triclinic Cu₄O(SeO₃)₃ in No. 2 was studied in r2SCAN, where its volume per atom equals 14.3 A^3/atom. monoclinic Tl₂AgBiBr₆ in No. 14 was studied in r²SCAN+rVV10, where its volume per atom equals 31.8 A^3/atom.